Calculated properties

According to DFT-PBEsol, Fe7Co2 (P-3m1, #164) has an atomic volume of 11.0 A^3/atom.
At the DD-RSH-CAM level, Cu substituting for Zn in Mg2SnZnO4 (Pmm2) (1 in 4) shows a calculated energy separation between the highest filled and lowest empty states of 2.345 eV, a total spin magnetic moment of the cell of 1 Bohr magnetons and a largest single-site spin moment (m_max) of 0.885 Bohr magnetons.
According to DFT (r2SCAN), Ti5NbC2 (Pm, #6) has a mean Nb–neighbor distance (2 nearest neighbors) of 2.175 angstrom and a mean Ti–neighbor distance (2 nearest neighbors) of 2.094 angstrom.
According to DFT (r2SCAN), the neutral gallium vacancy (V_Ga) (site 3 of 3) in Y2Pt3ZnGa4 (P-4m2, #115) (30-atom supercell) has an average outward movement of the atoms coordinating the defect site of -0.442 angstrom and a largest atomic shift in the host crystal of 0.934 angstrom.
According to DFT (LDA), Mo3VSeTe7 (P3m1, #156) (remark: doubtful: the moment doesn't fit the electron count, so bands are partly filled on this k-mesh) has a largest single-site spin moment (m_max) of 0.831 Bohr magnetons.
According to HSE12s, a neutral Mg-on-Sr antisite in SrMg5 (P6/mmm) (72-atom cell) has a density of states N(E) averaged over approximately EF ± 0.4 eV of 0.508 states/eV per atom.
According to DFT (LDA), CoNiAgSb4 (C2/m) (remark: doubtful: it includes the strain energy of another functional's geometry) has a mixing energy relative to Co2AgSb4 and Ni2AgSb4 in the R-3m structure of 11.13 meV per atom.
At the DFT (r2SCAN) level, the neutral sulfur vacancy (V_S) (site 2 of 4) in CaB2S4 (Cc, #9) (42 atoms per supercell, pure elements as reference) shows a defect formation energy of 3.33 eV.
According to HSE12, an arsenic substitutional on silicon (As_Si) in HP-clinoenstatite MgSiO3 (substitution level 1/8) has a calculated energy separation between the highest filled and lowest empty states of 2.583 eV, a total spin magnetic moment of the cell of 1 Bohr magnetons and a largest single-site spin moment (m_max) of 0.265 Bohr magnetons.
According to r2SCAN+SOC, a lead substitutional on copper (Pb_Cu) in wurtzite-stannite Cu2ZnGeS4 (Pmn21, #31) (substitution level 1/8) (remark: doubtful: it includes the strain energy of another functional's geometry) has a ΔE_sub of 2.21 eV.
At the hybrid DFT (HSE06) level, a neutral hafnium-on-niobium antisite (Hf_Nb) (site 1 of 3) in Hf2Ti3Nb3C4 (P3m1, #156) (48 atoms per supercell, pure elements as reference) (remark: doubtful: it includes the strain energy of another functional's geometry) shows a defect formation energy of -0.19 eV.
At the hybrid DFT (HSE06) level, a neutral B interstitial in Zr3IrN (Cmcm) (30-atom cell, from the pure elements) (remark: doubtful: it includes the strain energy of another functional's geometry) shows a defect formation energy of -0.02 eV.
At the DFT (r2SCAN) level, Ti4AuGa3 (P4/mmm, #123) shows a density of states N(E) averaged over approximately EF ± 0.4 eV of 0.725 states/eV per atom.
According to DFT (r2SCAN), ordered AuIn0.5Al1.5 (P-4m2, #115) has a density of states N(E) averaged over approximately EF ± 0.4 eV of 0.275 states/eV per atom.
At the optB88-vdW level, the (11-20) surface of BaLa2Pt (R-3m) (6.3 Å film) (remark: doubtful: it includes the strain energy of another functional's geometry) shows an E_surf of 0.92 J/m^2.
According to hybrid DFT (HSE06), the (11-20) face of Cs5AuAs2 (R-3m, #166) (t_film = 9.2 Å) has an E_surf of 0.27 J/m^2.